Within r²SCAN+rVV10, a film of Mo (110) on YAlO3 (100) (remark: this method failed a lab check: a work of adhesion's change between two substrates) is found to have a work of separation W_sep of 1.80 J/m2, a work of adhesion Wad (at most 2γ_metal) of 1.80 J/m2 and a contact angle (CA) of 118 deg. I222 Ag2BaSnS4(100) on R-3m CaCN2(01-12) was studied in r²SCAN+rVV10, where its work of separation W_sep equals 0.355 J/m2, its shortest interatomic distance across the interface equals 2.20 Å and its interface dipole Δ equals 1.08 eV. Within r²SCAN+rVV10, K2HgO2 (110) on hexagonal CdS (10-10) is found to have a work of separation W_sep of 0.577 J/m2, a shortest interatomic distance across the interface of 2.26 Å and an interface dipole Δ of -1.96 eV. Within r²SCAN+rVV10, a film of Ir (111) on Y2Si2O7 (110) (remark: this method failed a lab check: a work of adhesion's change between two substrates) is found to have a work of separation W_sep of 1.12 J/m2, a work of adhesion Wad (at most 2γ_metal) of 1.12 J/m2 and a contact angle (CA) of 128 deg. Mg (0001) on YPtSb (110) was studied in r²SCAN+rVV10 (remark: this method failed a lab check: work of separation), where its work of separation W_sep equals 1.55 J/m2. PrHg (100) on PbZrO3 (001) was studied in r²SCAN+rVV10 (remark: this method failed a lab check: work of separation), where its work of separation W_sep equals 2.35 J/m2. KI (100) on Ba2HfS4 (001) was studied in r²SCAN+rVV10, where its work of separation W_sep equals 0.558 J/m2, its shortest interatomic distance across the interface equals 3.08 Å and its interface dipole Δ equals -0.144 eV. Within r²SCAN+rVV10, WTe2 (001) on Mo3Ge (111) is found to have a work of separation W_sep of 1.74 J/m2, a shortest interatomic distance across the interface of 2.71 Å and a CPD of 0.566 eV. MgGeP2 (110) on InSb (100) was studied in r²SCAN+rVV10, where its work of separation W_sep equals 0.904 J/m2, its shortest interatomic distance across the interface equals 2.49 Å and its interface dipole Δ equals 0.234 eV. Within r²SCAN+rVV10, YB12 (110) on PrHg (110) is found to have a work of separation W_sep of 3.17 J/m2, a shortest interatomic distance across the interface of 2.65 Å and a CPD of 1.86 eV. MgBr2 (0001) on rhombohedral GeTe (11-20) was studied in r²SCAN+rVV10, where its work of separation W_sep equals 0.194 J/m2, its shortest interatomic distance across the interface equals 3.70 Å and its interface dipole Δ equals -0.133 eV. Li (100) on Cr5B3 (001) was studied in r²SCAN+rVV10, where its work of separation W_sep equals 2.59 J/m2, its shortest interatomic distance across the interface equals 2.30 Å and its CPD equals -2.36 eV.